Formula, System, Method, Remark, Result
interstitial O in amorphous Ga-Zn-O with an Ga/Zn atomic ratio of 2/1, "site that forms a peroxide in charge state 0, with one O bonded to Ga at 1.86 and 1.92 Å and the other to Ga at 2.04 Å and Zn at 2.11 Å", HSE, "a learned potential made the glass; not checked against measurements, and a related check on crystals missed; a single hole may be bound too weakly; one site in one model; a lower form of another sort isn't counted", effective electron–electron correlation energy U -0.60 eV
O-site N dopant in amorphous InGaZnO (In/Ga/Zn = 3/1/1), at an O site with original Zn–O bonds of 2.00 and 2.06 Å and In–O bonds of 2.12 and 2.21 Å, HSE06 (relaxed in HSE06), "a learned potential made the glass; not checked against measurements, and a related check on crystals missed; one site in one model", effective electron–electron correlation energy U -0.28 eV
vacant N site near the boundary between Al2O3 and Al0.25Ga0.75N(0001), "depth 1.5 Å in Al0.25Ga0.75N from interface 1 (Ga-polar (0001) Al0.25Ga0.75N/Al2O3), site with 1 Al and 3 Ga neighbours", r²SCAN, one site in one model; the same calculation in HSE06 missed its lab check, "spacing of the (q/q−1) and (q+1/q) charge transition levels, U_eff = ε(q/q−1) − ε(q+1/q), at q = -1 0.84 eV; spacing of the (q/q−1) and (q+1/q) charge transition levels, U_eff = ε(q/q−1) − ε(q+1/q), at q = -2 0.10 eV"
Ge vacancy near the interface of SiO2 on relaxed Si0.75Ge0.25(001), "distance into Si0.75Ge0.25 from interface 1: 7.9 Å, first coordination shell of 1 Ge and 3 Si", r²SCAN, one site in one model; the same calculation in HSE06 missed its lab check, "spacing of the (q/q−1) and (q+1/q) charge transition levels, U_eff = ε(q/q−1) − ε(q+1/q), at q = +1 0.43 eV; spacing of the (q/q−1) and (q+1/q) charge transition levels, U_eff = ε(q/q−1) − ε(q+1/q), at q = 0 0.27 eV"
N on O's site in amorphous InGaZnO4 (cooled at 3 K/ps), "at an O site originally bonded to Ga at 1.89 Å, Ga at 1.89 Å, Ga at 1.92 Å", HSE, "a learned potential made the glass; not checked against measurements, and a related check on crystals missed; a single hole may be bound too weakly; one site in one model; includes a lasting rearrangement of the glass", effective electron–electron correlation energy U -0.63 eV
"C dangling bond (backed by three Si, a C adatom over a second-layer C) near the interface of SiO2 on the polar faces of 4H-SiC", "0.4 Å deep in amorphous SiO2 measured from interface 1, SiO2 on the (0001) Si face of 4H-SiC", HISS, one site in one model; the same calculation in HSE06 missed its lab check, "spacing of the (q/q−1) and (q+1/q) charge transition levels, U_eff = ε(q/q−1) − ε(q+1/q), at q = 0 0.95 eV"
O-site N dopant in amorphous InGaZnO (In/Ga/Zn = 2/3/1), at an O site with original Ga–O bonds of 1.87 and 2.04 Å and In–O bonds of 2.26 and 2.41 Å, r²SCAN, "a learned potential made the glass; not checked against measurements, and a related check on crystals missed; a single hole may be bound too weakly; one site in one model; may include the glass's own relaxation", effective electron–electron correlation energy U 0.28 eV
SiO2 on a Si(001) substrate (model #2), "Si dangling bond (backed by three Si, a centre of the Pb family) near the interface, 1.3 Å from interface 2 on the Si side", HSE, one site in one model; this method failed its lab check, "spacing of the (q/q−1) and (q+1/q) charge transition levels, U_eff = ε(q/q−1) − ε(q+1/q), at q = 0 0.90 eV"
an N dangling bond (backed by two Si and one Ga) near the interface of Si3N4 on the polar faces of GaN, "1.1 Å into the amorphous Si3N4 from interface 1, the Ga face, (0001), of GaN against Si3N4", HISS, one site in one model; the same calculation in HSE06 missed its lab check, "spacing of the (q/q−1) and (q+1/q) charge transition levels, U_eff = ε(q/q−1) − ε(q+1/q), at q = 0 0.35 eV"
interstitial O in amorphous In-Ga oxide (In:Ga = 3:1), "at a site where it rests at charge 0 as a peroxide ion, with O bonded to Ga at 1.90 Å, In at 2.24 Å, In at 2.45 Å, and O bonded to In at 2.18 Å, In at 2.28 Å", HSE, "a learned potential made the glass; not checked against measurements, and a related check on crystals missed; a single hole may be bound too weakly; one site in one model", effective electron–electron correlation energy U -1.23 eV
N on O's site in amorphous In-Zn oxide (In:Zn = 2:1), "at an O site originally bonded to In at 2.04 Å, In at 2.05 Å, In at 2.11 Å", r²SCAN, "a learned potential made the glass; not checked against measurements, and a related check on crystals missed; a single hole may be bound too weakly; one site in one model; includes a lasting rearrangement of the glass", effective electron–electron correlation energy U 0.20 eV
N_O in a-In2O3, "4-fold O site, pre-defect In–O distances 2.12/2.12/2.18/2.25 Å", HISS, "a learned potential made the glass; not checked against measurements, and a related check on crystals missed; a single hole may be bound too weakly; one site in one model", effective electron–electron correlation energy U -0.57 eV
interstitial H near the Al2O3/Si(001) interface, "0.2 Å into the Si from interface 2, the lower (001) face of Si against Al2O3, bonded to 1 O at charge +1, bonded to 1 Si at charge -1", HSE, one site in one model; not converged with the cell's size; its depth differs with its charge; this method missed its lab check, "spacing of the (q/q−1) and (q+1/q) charge transition levels, U_eff = ε(q/q−1) − ε(q+1/q), at q = 0 -1.15 eV"
O-site N dopant in amorphous InGaZnO (In/Ga/Zn = 1/2/1), "at an O site originally bonded to Ga at 1.84 Å, Zn at 1.88 Å, Ga at 1.88 Å", r²SCAN, "a learned potential made the glass; not checked against measurements, and a related check on crystals missed; a single hole may be bound too weakly; one site in one model; may include the glass's own relaxation", effective electron–electron correlation energy U -0.31 eV
interstitial O in amorphous In-Zn-O with an In/Zn atomic ratio of 1/3, "at a site where it rests at charge 0 as a peroxide ion, with O bonded to Zn at 1.99 Å, In at 2.20 Å, In at 2.52 Å, and O bonded to Zn at 1.95 Å, In at 2.14 Å", r²SCAN, "a learned potential made the glass; not checked against measurements, and a related check on crystals missed; a single hole may be bound too weakly; one site in one model", effective electron–electron correlation energy U -0.19 eV
interstitial O in amorphous In-Ga-Zn oxide (In:Ga:Zn = 5:1:3), "at a site where it rests at charge 0 as a peroxide ion, with O bonded to In at 2.17 Å, In at 2.21 Å, and O bonded to Zn at 2.00 Å, Zn at 2.07 Å, Zn at 2.19 Å", HSE06 (relaxed in HSE06), "a learned potential made the glass; not checked against measurements, and a related check on crystals missed; one site in one model", effective electron–electron correlation energy U -0.21 eV
self-trapped holes (a peroxide at charge +2) in amorphous In-Ga oxide (In:Ga = 1:2), "on atoms within a few Å of an O site at the top of the valence band, originally bonded to Ga at 1.81 Å, Ga at 1.86 Å", HSE06 (relaxed in HSE06), "a learned potential made the glass; not checked against measurements, and a related check on crystals missed; one site in one model", effective electron–electron correlation energy U -0.47 eV
interstitial O in amorphous In-Ga-Zn oxide (In:Ga:Zn = 5:1:6), "at a site where it rests at charge 0 as a peroxide ion, with O bonded to Zn at 1.97 Å, Zn at 1.99 Å, and O bonded to In at 2.15 Å, In at 2.24 Å", r²SCAN, "a learned potential made the glass; not checked against measurements, and a related check on crystals missed; a single hole may be bound too weakly; one site in one model", effective electron–electron correlation energy U -0.52 eV
an O vacancy near the interface of HfO2/SiO2 on Si(001), "2.1 Å into the amorphous SiO2 from interface 2, the first interface of SiO2 with HfO2, at a site bonded to 2 Si", HISS, one site in one model; includes a wider rearrangement of the stack; not converged with the cell's size; the same calculation in HSE06 missed its lab check, "spacing of the (q/q−1) and (q+1/q) charge transition levels, U_eff = ε(q/q−1) − ε(q+1/q), at q = +1 -0.89 eV"
interstitial O in amorphous Ga2O3, "at a site where it rests at charge 0 as a peroxide ion, with O bonded to Ga at 1.88 Å, Ga at 2.08 Å, and O bonded to Ga at 1.88 Å, Ga at 2.01 Å", HSE06 (relaxed in HSE06), "a learned potential made the glass; not checked against measurements, and a related check on crystals missed; one site in one model; a lower form of another sort isn't counted", effective electron–electron correlation energy U -0.85 eV
an O vacancy near the interface of amorphous HfO2 on amorphous In3GaZn2O8, "1.7 Å into the amorphous In3GaZn2O8 from interface 1, at a site bonded to 1 Ga + 2 In + 1 Zn", HISS, one site in one model; a nearby site is lower; a lower state of another sort isn't counted; a lower structure may be missing; the same calculation in HSE06 missed its lab check, "spacing of the (q/q−1) and (q+1/q) charge transition levels, U_eff = ε(q/q−1) − ε(q+1/q), at q = +1 -0.83 eV"
a Ga vacancy near the interface of Al2O3 on GaN(0001), "6.1 Å into the GaN from interface 1, the Ga face, (0001), of GaN against Al2O3, at a site bonded to 4 N", HISS, one site in one model; a broken-symmetry spin state; the same calculation in HSE06 missed its lab check, "spacing of the (q/q−1) and (q+1/q) charge transition levels, U_eff = ε(q/q−1) − ε(q+1/q), at q = 0 0.23 eV"
N on O's site in amorphous In-Zn oxide (In:Zn = 1:5), "at an O site originally bonded to Zn at 1.95 Å, Zn at 1.96 Å, Zn at 1.96 Å, Zn at 2.01 Å", HSE06 (relaxed in HSE06), "a learned potential made the glass; not checked against measurements, and a related check on crystals missed; one site in one model", effective electron–electron correlation energy U -0.39 eV
N on O's site in amorphous In-Ga oxide (In:Ga = 1:5), "at an O site originally bonded to Ga at 1.84 Å, Ga at 1.84 Å, Ga at 1.92 Å", HSE, "a learned potential made the glass; not checked against measurements, and a related check on crystals missed; a single hole may be bound too weakly; one site in one model; includes a lasting rearrangement of the glass", effective electron–electron correlation energy U -0.31 eV